Simulation summary

When a defect pair of a Ga dopant on an Al site and a Hf dopant on an Al site in θ-aluminum oxide (charge 0, spin 1/2, on the Al site with 4 O at a mean 1.77 Å and the Al site with 6 O at a mean 1.93 Å, about C1 symmetry, nucleus: O with 1 Al at 1.79 Å, 1 Ga at 1.87 Å and 1 Hf at 2.02 Å, 2.02 Å from the atom with the most spin) is calculated with HSE (remark: this charge is never the stable one), the isotropic hyperfine parameter a for ¹⁷O is -71.8 MHz, the uniaxial hyperfine constant b of the oxygen-17 nucleus (A∥ = a + 2b) is -14.6 MHz, the electric quadrupole interaction constant eQV_zz/h of O-17 is -2.39 MHz, the quadrupolar asymmetry parameter ηQ is 0.17, the Voronoi atomic spin population ρ is 0.104 electrons and the PAW-sphere s spin population of the atom is 0.008 electrons. We ran DD-PBE0 on HSE06 geometries on a defect pair of a C dopant on an O site and a Ti dopant on a Hf site in ferroelectric orthorhombic hafnia (charge -1, spin 1/2, on the O site with 3 Hf at a mean 2.10 Å, about C1 symmetry, nucleus: O with 2 Hf at 2.02 to 2.12 Å and 1 Ti at 2.10 Å, 2.66 Å from the atom with the most spin) (remark: this charge is never the stable one; the electron may be partly the host's own) and found that its isotropic hyperfine parameter a for ¹⁷O is -9.86 MHz, its uniaxial hyperfine constant b of the oxygen-17 nucleus (A∥ = a + 2b) is -6.07 MHz, its electric quadrupole interaction constant eQV_zz/h of O-17 is 1.87 MHz and its Voronoi atomic spin population ρ is 0.037 electrons. We ran r2SCAN on HSE06 geometries on a defect pair of a Ga dopant on a Zr site and a Ta dopant on a Zr site in m-zirconium dioxide (charge +1, spin 1/2, about C1 symmetry, nucleus: O with 3 Zr at 2.04 to 2.19 Å, 2.74 Å from the atom with the most spin) (remark: a lower, rearranged state exists; in a test radical the isotropic part was over 25% off the all-electron value) and found that its isotropic hyperfine parameter a for ¹⁷O is -13.2 MHz and its uniaxial hyperfine constant b of the oxygen-17 nucleus (A∥ = a + 2b) is -11.2 MHz.